amorphous InGaZnO4, H atom (neighbours Zn at 1.75 Å (which has 3 O), In at 1.87 Å (4 O); nearest O at 2.76 and 2.76 Å; H at 2.13 Å) at an O vacancy holding two H (charge +1; as two H on metals; the missing O was bonded to 2 In, 1 Ga and 1 Zn; nearest metals In at 2.1 Å, Zn at 2.2 Å, Ga at 2.3 Å, In at 2.7 Å and Zn at 3.1 Å) by DFT-r2SCAN (remark: a learned potential made the glass; the structure isn't a minimum in HSE06; this form is never the stable one in HSE06) → s-orbital spin population in the atom's PAW sphere 0.015 electrons